DFT results

According to r2SCAN on r2SCAN+rVV10 geometries, a Hf atom (in C9H17HfN2O3; bonded to 2 N and 5 C, and to 2 O of the surface) of the adsorbed product of the step O-Hf(C5H5)(NMe2)2* + O3 → O-Hf(C5H5)(NMe2)(NMeCH2-OOOH)* (earlier: HfCp(NMe2)3 binds at O-H and loses NMe2 as HNMe2) on HfO2(-111) (monoclinic, hydroxylated, 2.3 terminal OH nm⁻² + 2.3 bridging OH nm⁻²) (θ = 0.76 nm⁻²) (remark: the product may have lower forms) has a ground-state q_Bader(Hf) of 2.37 e, a Bader charge of Hf with the core hole (hole charge included) of 2.34 e and a Bader electrons gained by the adsorbate upon core-hole creation (overestimates the charge transfer) of 0.36.